First-principles data

r2SCAN+U run on RbNiCl₃ (rubidium nickel trichloride) (space group P6₃/mmc) finished: mean spins with what they induce (Ni) = 2 μB
DFT (r2SCAN) run on C (space group Fd-3m) finished: shear modulus = 548 GPa, Young's modulus = 1171 GPa, Poisson ratio = 0.07, density = 3.54 g/cm³, hydrostatic bulk modulus = 451 GPa, universal anisotropy index = 0.03; vs lab value: shear modulus = 535.7 GPa (diamond, 298 K, isotropic average), Young's modulus = 1100 GPa (diamond, approximate value), Poisson's ratio = 0.07 (diamond, 298 K), density = 3.52 g/cm³ (diamond, CVD), bulk modulus = 443 GPa (diamond, 298 K)
DFT (r2SCAN) run on Zr2WMn3 (space group R-3m) finished: states at the Fermi level = 0.61 per eV per atom
r2SCAN+rVV10 run on B2 yttrium monoantimonide finished: absorption of a small sphere in water (400 to 700 nm) = 11 μm²/μm³, absorption of a small sphere in water (700 to 1350 nm) = 13 μm²/μm³
DFT (r2SCAN) run on Hf₃Co₈Pd (space group R3m) finished: nearest neighbours (Co–Co) = 2.38 Å, nearest neighbours (Hf–Co) = 2.73 Å, nearest neighbours (Co–Pd) = 2.77 Å
r2SCAN+U run on Mg₃Cr₃O₈ (space group R-3m) finished: colour CIELAB (L*) = 40, colour CIELAB (a*) = 1, colour CIELAB (b*) = -5, colour CIELAB (C*) = 5
r2SCAN+rVV10 run on Rb₂SmHoSe₄ (space group P2/m) finished: electrons per atom (filled shells, Rb 4p) = 6.0, band centre from the valence band top (filled shells, Rb 4p) = -10.48 eV, electrons per atom (filled shells, Sm 5d) = 1.8, electrons per atom (filled shells, Ho 5d) = 1.8, electrons per atom (filled shells, Se 4p) = 4.9, band centre from the valence band top (filled shells, Se 4p) = -1.50 eV
DFT (r2SCAN) run on GeIrO₄ (space group Cmmm) finished: shear modulus = 116 GPa, Young's modulus = 303 GPa, Poisson ratio = 0.31, density = 9.02 g/cm³, hydrostatic bulk modulus = 264 GPa, universal anisotropy index = 2.3